Simulation summary

* Hf2Zr2Se7Te in #6: HSE06+D3(BJ) calculated minimum direct energy gap 0.455 eV
* RbKCdO2 in I4mm, -1.5% biaxial strain in the (001) plane: DFT (LDA) calculated minimum direct energy gap 1.603 eV
* RbF5 in I41/amd, on the lattice of KF5: optB88-vdW calculated minimum direct energy gap 0.979 eV
* C14H8N2Se3 in #29, P = 4 GPa: rVV10 calculated minimum direct energy gap 1.136 eV
* C7H7BrN2S in #2, P = 1 GPa: optPBE-vdW calculated minimum direct energy gap 3.122 eV
* C6Cl2N2S4 in #14, P = 2 GPa: rVV10 calculated minimum direct energy gap 0.745 eV
* Sc2GaF9 in #164: hybrid DFT (HSE06) calculated minimum direct energy gap 9.056 eV
* CsScS2 in P63/mmc: hybrid DFT (HSE06) calculated minimum direct energy gap 3.601 eV
* Pb5S3Se2 in #71: DFT (LDA) (remark: doubtful: the gap is so narrow that the bands may be crossed or inverted) calculated minimum direct energy gap 0.145 eV
* SrZrTi2O7 in C2, on the lattice of CaZrTi2O7: hybrid DFT (HSE06) calculated minimum direct energy gap 5.500 eV, hole conductivity effective mass (directional harmonic mean) 1.917 m_0
* C8H7SbO2 in P21: rVV10 calculated minimum direct energy gap 2.090 eV
* La2Hf2O7 in #12: hybrid DFT (HSE06) calculated minimum direct energy gap 5.825 eV